Task: estimate the r2SCAN on r2SCAN+rVV10 geometries result for intact adsorbed AlMe2Cl on hydroxylated anatase TiO₂(001) slab with 4.7 terminally bound OH per nm² of surface (coverage = 0.78/nm2) (remark: the real surface's full reconstruction is left out; at best metastable, as a reacted form is lower).
Answer: adsorbate-induced vacuum level shift relative to the adsorbate-free surface 0.36 eV

Q: What does r2SCAN on r2SCAN+rVV10 geometries give for reacted TaCl5 (split into Cl4Ta (on In and O) and Cl (on In)) on bare (111) slab of bixbyite-phase In₂O₃ (coverage = 0.56/nm2) (remark: other products may be lower)?
A: The adsorbate-induced vacuum level shift relative to the adsorbate-free surface is 0.79 eV.

Q: What does r2SCAN on r2SCAN+rVV10 geometries give for the adsorbed product of the step O-SbCl2* + H → O-SbCl* + HCl (earlier: SbCl3 binds at O-H and loses Cl as HCl) on (101)-oriented α-cristobalite SiO₂ with a single-silanol surface concentration of 4.9 × 10¹⁴ cm⁻² (coverage = 0.61/nm2) (remark: the product may have lower forms)?
A: The adsorbate-induced vacuum level shift relative to the adsorbate-free surface is -0.16 eV.

Q: What does r2SCAN on r2SCAN+rVV10 geometries give for intact adsorbed Si(OEt)4 on bare, unpassivated (001) surface of the monoclinic polymorph of HfO₂ (coverage = 0.95/nm2) (remark: the surface is metastable, as it has a lower form; partly dissociated, with a bond stretched by over 18%; at best metastable, as a reacted form is lower)?
A: The adsorbate-induced vacuum level shift relative to the adsorbate-free surface is -1.14 eV.

Task: estimate the r2SCAN on r2SCAN+rVV10 geometries result for the adsorbed product of the step ZrCp(NMe2)3 → Zr(C5H5)(NMe2)2* + NMe2* on bare Ge(100) slab with p(2×2) dimer buckling (coverage = 0.78/nm2) (remark: the product may have lower forms).
Answer: adsorbate-induced vacuum level shift relative to the adsorbate-free surface -1.28 eV

Task: estimate the r2SCAN on r2SCAN+rVV10 geometries result for the adsorbed product of the step O-H* + Ga2Cl6 → O-Ga2Cl5* + HCl on hydroxylated α-Al₂O₃(0001) termination with 15.3 μ-OH/nm² (coverage = 0.73/nm2) (remark: the product may have lower forms).
Answer: adsorbate-induced vacuum level shift relative to the adsorbate-free surface 2.14 eV

Task: estimate the r2SCAN on r2SCAN+rVV10 geometries result for reacted CF2 (split into CF (on O and Zr) and F (on Zr)) on bare, unpassivated (-111) surface of the monoclinic polymorph of ZrO₂ (coverage = 0.75/nm2) (remark: other products may be lower).
Answer: adsorbate-induced vacuum level shift relative to the adsorbate-free surface 0.35 eV

Q: What does r2SCAN on r2SCAN+rVV10 geometries give for intact adsorbed PH3 on hydroxylated w-ZnO(0001) with a bridging OH coverage of 5.6 nm⁻² (coverage = 0.92/nm2) (remark: the slab has an unscreened polarization field; a bond of the surface opens)?
A: The adsorbate-induced vacuum level shift relative to the adsorbate-free surface is -0.10 eV.

Q: What does r2SCAN on r2SCAN+rVV10 geometries give for reacted HF (split into F (on La) and H (on O)) on hydroxylated hexagonal La₂O₃(0001) with a surface OH concentration of 10.0 × 10¹⁴ cm⁻² (coverage = 0.83/nm2) (remark: one of several forms of this termination; the surface is metastable, as it has a lower form; other products may be lower)?
A: The adsorbate-induced vacuum level shift relative to the adsorbate-free surface is 0.39 eV.